crystal & symmetry & system & functional & remark & Voronoi spin population of the atom [electrons] \\
\hline
zinc blende Si0.5Ge0.5 & F-43m, cubic & Ag_Si, an ordered alloy, charge -1, spin 1, about C3v symmetry, nucleus: Ge with 4 Si at 2.40 to 2.41 Å, 6.05 Å from the atom with the most spin, mean of 6 alike & DD-PBE0 on HSE06 geometries & the ground state is unsure & 0.032 \\